Calculated properties

diffusion of Cu within the plane of the Σ3 (112)/[1-10] symmetric tilt GB of FCC Rh | RPBE (remark: the same calculation in r2SCAN missed its lab check) | relative energy of substitutional Cu, referenced to the most stable Cu state there: 0.00 eV | energy of the Cu_Rh–V_Rh pair relative to the most stable Cu state there: 1.41 eV | interstitial or interstitialcy Cu defect energy, with the most stable Cu state there as zero: 1.69 eV